Simulation summary

Fr2WOCl5 (I4mm) (+3% biaxial strain in the (001) plane, other dimensions held) was studied in GGA-PBEsol (remark: doubtful: the cell may not be fully relaxed; without LO-TO splitting), where its ω_max(Γ) equals 953 1/cm.
Within GGA-PBEsol, Al2In2N2PAs (Pmm2) (remark: without LO-TO splitting) is found to have an ω_max(Γ) of 591 1/cm.
Nb5Ag (Cmmm) was studied in r²SCAN (remark: without LO-TO splitting), where its ω_max(Γ) equals 229 1/cm.
CsRbPtH2 (R3m) was studied in GGA-PBEsol (remark: without LO-TO splitting), where its ω_max(Γ) equals 2025 1/cm.
NaLi2F3 (Immm) was studied in HSE (remark: without LO-TO splitting), where its ω_max(Γ) equals 511 1/cm.
Within GGA-PBEsol, MgGa5 (P-62m) (remark: without LO-TO splitting) is found to have an ω_max(Γ) of 214 1/cm.
Mg3Se2Te (Imm2) was studied in r²SCAN (remark: without LO-TO splitting), where its ω_max(Γ) equals 294 1/cm.
CdZn2S3 (P3m1) (+2.4% biaxial strain in the (11-20) plane) was studied in GGA-PBEsol (remark: without LO-TO splitting), where its ω_max(Γ) equals 323 1/cm.
Within GAM, TiIn (P4/mmm) (remark: without LO-TO splitting) is found to have an ω_max(Γ) of 249 1/cm.
NiCu3Ag2 (P-3m1) (+2% uniaxial strain along [0001]) was studied in PET-OMAD-S (machine-learned potential) (remark: without LO-TO splitting), where its ω_max(Γ) equals 259 1/cm.
Within r²SCAN, ordered Ba0.5Ca0.5CuZn (P-3m1) (on the lattice of BaCaAg2Zn2) (remark: without LO-TO splitting) is found to have an ω_max(Γ) of 186 1/cm.
Co3Si (Pm-3m) (+1.5% biaxial strain in the (111) plane) was studied in SevenNet-l3i5 (machine-learned potential) (remark: without LO-TO splitting), where its ω_max(Γ) equals 290 1/cm.